Calculated properties

vanadium(IV) oxide (I4₁/a), on the lattice of NbO2 / r²SCAN / net magnetization: 0.33 Bohr magnetons per atom